Calculated properties

Task: estimate the r2SCAN ΔSCF result for O on N's site next to S on N's site in wurtzite AlN (space group P63mc) (charge 0, atom: S with 4 Al at 2.19 to 2.37 Å and 1 O at 2.71 Å, part of the defect) (remark: such values missed their lab check, which had only other elements).
Answer: S 2p core-level binding energy shift relative to substitutional S on the N site in charge state +1 -0.82 eV, initial-state component of the S 2p XPS chemical shift, referenced to sulfur substituting for nitrogen in the +1 charge state -0.78 eV and final-state contribution to the S 2p core-level shift relative to S on the N site in charge state +1 -0.04 eV

Task: estimate the PBEsol ΔSCF on r2SCAN geometries result for the V_W–C_S center in tungstenite (WS2) (space group P63/mmc) (2H polytype, at the measured lattice, charge 0, atom: S with 1 C at 1.80 Å and 2 W at 2.44 to 2.49 Å, 1.6 Å from the defect) (remark: such values missed their lab check, which had only other elements).
Answer: ΔE_B(S 2p) relative to the perfect crystal 0.97 eV

Q: What does r2SCAN ΔSCF give for S on O's site next to interstitial N in monoclinic HfO2 (space group P21/c) (charge -3, on the O site with 3 Hf at 2.04 to 2.14 Å, atom: S with 3 Hf at 2.32 to 2.51 Å and 6 O at 2.66 to 2.95 Å, part of the defect) (remark: such values missed their lab check, which had only other elements)?
A: The S 2p core-level binding energy shift relative to substitutional S on the O site in charge state 0 is -0.71 eV, the initial-state component of the S 2p XPS chemical shift, referenced to sulfur substituting for oxygen in the 0 charge state is -0.70 eV and the final-state contribution to the S 2p core-level shift relative to S on the O site in charge state 0 is -0.01 eV.

Task: estimate the r2SCAN ΔSCF result for the S_O–Li_Zn center in zinc oxide (ZnO) (charge -1, atom: S with 3 Zn at 2.22 to 2.23 Å and 1 Li at 2.27 Å, part of the defect) (remark: such values missed their lab check, which had only other elements).
Answer: S 2p core-level binding energy shift relative to substitutional S on the O site in charge state 0 -0.90 eV, initial-state component of the S 2p XPS chemical shift, referenced to sulfur substituting for oxygen in the 0 charge state -0.92 eV and final-state contribution to the S 2p core-level shift relative to S on the O site in charge state 0 0.02 eV

Task: estimate the PBEsol ΔSCF on r2SCAN geometries result for the S_Si–Ga_Si center in Si (charge +1, atom: S with 3 Si at 2.36 Å and 1 Ga at 2.64 Å, part of the defect) (remark: such values missed their lab check, which had only other elements; one k-point can split like atoms by about 0.3 eV; less sure, as charge may have moved towards the hole).
Answer: S 2p core-level binding energy shift relative to substitutional S on the Si site in charge state 0 0.77 eV

Q: What does r2SCAN ΔSCF give for the S_O–Al_Si center in alpha-quartz SiO2 (charge +1, atom: S with 1 O at 1.79 Å and 1 Si at 2.18 Å, part of the defect) (remark: such values missed their lab check, which had only other elements)?
A: The S 2p core-level binding energy shift relative to substitutional S on the O site in charge state 0 is 2.75 eV, the initial-state component of the S 2p XPS chemical shift, referenced to sulfur substituting for oxygen in the 0 charge state is 2.85 eV and the final-state contribution to the S 2p core-level shift relative to S on the O site in charge state 0 is -0.10 eV.

Q: What does HSE06 ΔSCF on r2SCAN geometries give for the V_S–C_S center in 2H-MoS2 (2H polytype, at the measured lattice, charge 0, atom: S with 3 Mo at 2.38 to 2.42 Å, 3.3 Å from the defect) (remark: such values missed their lab check, which had only other elements)?
A: The ΔE_B(S 2p) relative to the perfect crystal is 0.04 eV.

Task: estimate the HSE06 ΔSCF on HSE06+D3(BJ) geometries result for an S atom (bonded to 3 W at 2.39 to 2.40 Å; 1.6 Å into the monolayer WS2 from the interface) in a stack of single-layer WS2 with an amorphous HfO2 overlayer (remark: atoms' shifts narrowly missed their lab check; one small model of the interface).
Answer: core-level S 2p binding-energy shift (relative to the mean line inside the monolayer WS2) 0.00 eV